monoclinic niobium fluoride (NbF5) (C2/m) was studied in r2SCAN, where its cohesive energy equals 5.12 eV atom⁻¹. Within r2SCAN, orthorhombic YFeO3 (Pnma) is found to have a cohesive energy of 6.27 eV atom⁻¹. orthorhombic titanium boride (TiB) (Pnma) was studied in r2SCAN+rVV10, where its cohesive energy equals 6.52 eV atom⁻¹. As measured, it has a cohesive energy of 279 kcal/mol (298 K). CoSb3 skutterudite was studied in r2SCAN, where its cohesive energy equals 3.21 eV atom⁻¹.